Experiment gives VO2 (C2/m) a density of 4.05 g/cm³ (VO2(B)). Experiment gives VO2 (P21/c) a cohesive energy of 5.96 eV per atom (heats of formation). With DFT (r2SCAN), we obtain for B-phase VO2 a density of 4.07 g/cm³, an energy above competing phases of -12 meV/atom and a cohesive energy of 6.09 eV/atom.

Calculations on the Rh5Bi8(1 1 0) surface (space group C2/m, No. 12) with DFT (r2SCAN) (remark: on (110), next to Rh) yield a barrier to splitting gaseous CH4 in r2SCAN of 1.4 eV, an energy of CH4's fragments side by side in r2SCAN of 1.29 eV and a transition-state energy for splitting CH4 in r2SCAN of 1.40 eV.